Simulation summary

| formula | system | theory | remark | result |
|---|---|---|---|---|
| GaN(10$\bar{1}$0) terminated with one F per top Ga and one H per top N, after adsorption of 8.1 HF per nm² | simulation cell with a 0.99 nm² cross-section parallel to the surface | r²SCAN+rVV10 | a rebuilt layer, which a real surface needn't reach | mean Bader charge before modification of surface N bonded to 1 H of the added atoms -1.61 e; average Bader charge on surface N atoms with 1 added H, after surface modification -1.46 e; d$_{bb}$(N–Ga), mean over intact back bonds, before modification, surface N bonded to 1 added H 1.936 Å; average backbond length to Ga after the modification for surface N bound to 1 of the added H (intact backbonds only) 1.951 Å |
| Cl-covered Au(100) at a coverage of 8.9 Cl atoms/nm², starting from the clean surface | simulation cell with a 1.34 nm² cross-section parallel to the surface | r²SCAN+rVV10 | a rebuilt layer, which a real surface needn't reach | mean Bader charge before modification of surface Au bonded to 1 Cl of the added atoms -0.05 e; average Bader charge on surface Au atoms with 1 added Cl, after surface modification 0.18 e; d$_{bb}$(Au–Au), mean over intact back bonds, before modification, surface Au bonded to 1 added Cl 2.891 Å; final mean length of surviving Au–Au back bonds at surface Au coordinated by 1 added Cl 2.903 Å |
| Cl-covered Pd(111) at a coverage of 7.6 Cl atoms/nm², starting from the clean surface | simulation cell with a 0.79 nm² cross-section parallel to the surface | r²SCAN+rVV10 | its electronic state is in doubt; r2SCAN+rVV10's magnetism here may be an artefact | mean Bader charge before modification of surface Pd bonded to 1 Cl of the added atoms -0.04 e; average Bader charge on surface Pd atoms with 1 added Cl, after surface modification 0.17 e; d$_{bb}$(Pd–Pd), mean over intact back bonds, before modification, surface Pd bonded to 1 added Cl 2.754 Å; final mean length of surviving Pd–Pd back bonds at surface Pd coordinated by 1 added Cl 2.744 Å |
| originally bare (010) face of alpha-MoO$_{3}$ after uptake of 7.0 HBr molecules per square nanometer | simulation cell with a 1.29 nm² cross-section parallel to the surface | r²SCAN+rVV10 | a rebuilt layer, which a real surface needn't reach; the slab may be too thin | mean Bader charge before modification of surface O bonded to 1 H of the added atoms -1.13 e; average Bader charge on surface O atoms with 1 added H, after surface modification -1.21 e; d$_{bb}$(O–Mo), mean over intact back bonds, before modification, surface O bonded to 1 added H 1.938 Å; average backbond length to Mo after the modification for surface O bound to 1 of the added H (intact backbonds only) 1.934 Å |
| 4H-SiC(000$\bar{1}$) with one H per top C atom, after an uptake of 12.2 H nm⁻² | simulation cell with a 0.98 nm² cross-section parallel to the surface | r²SCAN+rVV10 | a rebuilt layer, which a real surface needn't reach; on the hexagonally stacked one of this polytype's two terraces | mean Bader charge before modification of surface C bonded to 1 H of the added atoms -2.42 e; average Bader charge on surface C atoms with 1 added H, after surface modification -1.70 e; d$_{bb}$(C–Si), mean over intact back bonds, before modification, surface C bonded to 1 added H 1.877 Å; average backbond length to Si after the modification for surface C bound to 1 of the added H (intact backbonds only) 1.866 Å |
| a-Si$_{2}$N$_{2}$O surface with 1.7 NH$_{2}$, 3.4 OH and 3.4 NH per nm², after 3.4 HCl per nm² have adsorbed | simulation cell with a 1.18 nm² cross-section parallel to the surface | r²SCAN+rVV10 | a rebuilt layer, which a real surface needn't reach; one patch of a glass that a learned potential made; the starting surface has a lower form | mean Bader charge before modification of surface N bonded to 1 H of the added atoms -1.98 e; average Bader charge on surface N atoms with 1 added H, after surface modification -1.75 e; d$_{bb}$(N–Si), mean over intact back bonds, before modification, surface N bonded to 1 added H 1.761 Å; average backbond length to Si after the modification for surface N bound to 1 of the added H (intact backbonds only) 1.731 Å |
| β-Si3N4(10-10) with 4.5 NH2 and 4.5 NH per nm², after adsorbing 1.5 HCl per nm² | 1.32 nm² cell | r²SCAN+rVV10 | - | mean Bader charge before modification of surface N bonded to 1 H of the added atoms -1.57 e; average Bader charge on surface N atoms with 1 added H, after surface modification -1.49 e |
| clean GaAs(110) surface after uptake of 13.3 O atoms/nm² | simulation cell with a 1.35 nm² cross-section parallel to the surface | r²SCAN+rVV10 | a rebuilt layer, which a real surface needn't reach | mean Bader charge before modification of surface As bonded to 3 O of the added atoms -0.63 e; average Bader charge on surface As atoms with 3 added O, after surface modification 1.82 e |
| Ge(100)-(2×1) with mixed OH/H termination (one OH and one H on every dimer, all OH on a common side of the row) in which 1.6 OH/nm² have been swapped for F | simulation cell with a 1.28 nm² cross-section parallel to the surface | r²SCAN+rVV10 | - | mean Bader charge before modification of surface Ge bonded to 1 F of the added atoms 0.48 e; average Bader charge on surface Ge atoms with 1 added F, after surface modification 0.67 e; d$_{bb}$(Ge–Ge), mean over intact back bonds, before modification, surface Ge bonded to 1 added F 2.468 Å; final mean length of surviving Ge–Ge back bonds at surface Ge coordinated by 1 added F 2.468 Å |
| initially bare α-quartz SiO2(0001), closed by siloxane bridges, after replacing 4.9 O per nm² by S | simulation cell with a 1.44 nm² cross-section parallel to the surface | r²SCAN+rVV10 | - | mean Bader charge before modification of surface Si bonded to 1 S of the added atoms 3.35 e; average Bader charge on surface Si atoms with 1 added S, after surface modification 3.23 e; d$_{bb}$(Si–O), mean over intact back bonds, before modification, surface Si bonded to 1 added S 1.612 Å; average backbond length to O after the modification for surface Si bound to 1 of the added S (intact backbonds only) 1.621 Å |
| initially bare Si(111), with adatoms and rest atoms (2×2), after adsorbing 15.6 Cl per nm² | 1.53 nm² cell | r²SCAN+rVV10 | a rebuilt layer, which a real surface needn't reach | mean Bader charge before the modification, lifted surface Si bonded to 3 Cl of the added atoms 0.35 e; average Bader atomic charge after the modification, for lifted surface Si bonded to 3 of the added Cl 2.26 e |
| diamond(100)-(2×1), with one H on each dimer atom, after adsorbing 1.0 HCl per nm² | 1.01 nm² cell | r²SCAN+rVV10 | a rebuilt layer, which a real surface needn't reach | mean Bader charge before modification of surface C bonded to 1 Cl of the added atoms 0.01 e; average Bader charge on surface C atoms with 1 added Cl, after surface modification 0.10 e; d$_{bb}$(C–C), mean over intact back bonds, before modification, surface C bonded to 1 added Cl 1.566 Å; final mean length of surviving C–C back bonds at surface C coordinated by 1 added Cl 1.575 Å |